Simulation summary

Calculations on the (311) surface of Cu3Au-type Ni3In (6.7 Å thick film) with PBEsol yield a density of states within about 0.2 eV of the Fermi level of 1.213 states/eV per atom, a spin polarisation near the Fermi level of -47.04 % and a largest spin moment on one atom of 0.417 μB.
Calculations on a (100)-oriented film of ZrVSb (ca. 8 Å thick, in the ordered crystal's own setting, outermost Sb sites occupied by Bi) with PBEsol yield a density of states within about 0.2 eV of the Fermi level of 0.778 states/eV per atom, a spin polarisation near the Fermi level of 6.21 % and a largest spin moment on one atom of 0.575 μB.
Calculations on C54 TiSi2 [#70] with r2SCAN yield a density of states within about 0.2 eV of the Fermi level of 0.344 states/eV per atom.
With r2SCAN, we obtain for the (010) surface of SrCaGa2 [Amm2] (4.1 Å film) (remark: doubtful) a density of states within about 0.2 eV of the Fermi level of 0.416 states/eV per atom.
With r2SCAN+rVV10, we obtain for an isolated sheet of ScGeSe3 [#36] (1-layer) a density of states within about 0.2 eV of the Fermi level of 0.232 states/eV per atom.
With r2SCAN+SOC, we obtain for Li2PtAl [#216] a density of states within about 0.2 eV of the Fermi level of 0.316 states/eV per atom and a mean Fermi velocity of 8.830 10⁵ m/s.
Calculations on the (100) surface of Ni2AuZn [#59] (8.5 Å thick film) with HSE06 (remark: doubtful: the cells may differ in a second way, such as a distortion that only some of them made, so their differences needn't come from the stated change) yield a density of states within about 0.2 eV of the Fermi level of 0.515 states/eV per atom.
With vdW-DF-C09, we obtain for the (11-20) surface of Ru2IrCo4 [#160] (5.2 Å thick film) a density of states within about 0.2 eV of the Fermi level of 1.460 states/eV per atom, a spin polarisation near the Fermi level of -15.12 % and a largest spin moment on one atom of 1.761 μB.